Ca2ZnH6 (#225)
functional: HSE06
theoretical band gap: 1.63 eV

BaZn2Ge2 (#139)
functional: r²SCAN
E_f: -0.45 eV atom⁻¹

DyLuS3 (#146)
functional: r²SCAN
cell volume per atom: 25.6 Å^3/atom

Ni2CrO5 (#141)
functional: r²SCAN
maximum magnetic moment on an individual atom: 1.45 μ_B
magnetic polarization J: 0.00 T
abs((N_↑ − N_↓)/(N_↑ + N_↓)) at E_F: 0.0 %
energy gain of the FM state over the most stable alternative spin configuration: -88 meV per magnetic atom

KFe2As2 (I4/mmm)
functional: r²SCAN
mass per unit volume: 4.61 g/cm^3
crystal binding energy relative to isolated atoms: 3.58 eV atom⁻¹

ordered ThSe1.5S0.5 (#26)
functional: HSE06
theoretical smallest valence-to-conduction band separation at the same k-point: 1.16 eV

Rb2Li3Mn3O8 (#21)
functional: r²SCAN+U
cell volume per atom: 18.2 Å^3/atom

LiB3O5 (P1), start: r²SCAN
functional: GW (G0W0@r²SCAN)
theoretical band gap: 10.21 eV
experiment: LiB3O5 (Pna21): optical gap = 8.0 eV (single crystal, absorption edge at 155 nm)

Rb2TiMoF6 (Fm-3m)
functional: PBE
cell volume per atom: 15.9 Å^3/atom

ZrCrSi (#129)
functional: PBE
bulk elastic modulus: 126 GPa

tetragonal PbO
functional: r²SCAN+rVV10
E_f: -1.27 eV atom⁻¹
experiment: formation enthalpy = -217.3 kJ/mol (litharge, 298 K)

V2Be3Ge (#194), non-spin-polarized
functional: r²SCAN
E_f: -0.34 eV atom⁻¹

TlAgCdTe2 (#62), non-spin-polarized
functional: r²SCAN+rVV10
mass per unit volume: 7.18 g/cm^3
crystal binding energy relative to isolated atoms: 2.66 eV atom⁻¹

LaAlSi (#109)
functional: r²SCAN
cell volume per atom: 23.0 Å^3/atom

BaCdSi (#187)
functional: PBEsol
cell volume per atom: 28.8 Å^3/atom

CsKAgSb (#11)
functional: r²SCAN+rVV10
mass per unit volume: 4.53 g/cm^3
formation energy with respect to competing phases: -3 meV per atom
crystal binding energy relative to isolated atoms: 2.41 eV atom⁻¹

Si2BON3 (#190)
functional: r²SCAN
mass per unit volume: 2.48 g/cm^3
formation energy with respect to competing phases: 40 meV per atom
crystal binding energy relative to isolated atoms: 6.34 eV atom⁻¹

CsPrCdSe3 (#63)
functional: HSE06
remark: 4f levels left out
theoretical band gap: 2.95 eV

CaZrN2 (#166)
functional: HSE06
theoretical smallest valence-to-conduction band separation at the same k-point: 2.14 eV

CaRh4P2 (#65)
functional: r²SCAN+rVV10
theoretical band gap: 0.00 eV

Mn2FeO3F (#166)
functional: r²SCAN+U
cell volume per atom: 11.8 Å^3/atom

Cs2NaLaH6 (Fm-3m)
functional: PBE
mass per unit volume: 3.28 g/cm^3
formation energy with respect to competing phases: 131 meV per atom
crystal binding energy relative to isolated atoms: 2.24 eV atom⁻¹

MnCoP (#62), transition: Curie
functional: PBE force theorem, Monte Carlo
Curie temperature from the magnetic force theorem: 843 K
experiment: Curie temperature = 583 K

KNaPbCl6 (#163)
functional: r²SCAN+rVV10
E_f: -1.51 eV atom⁻¹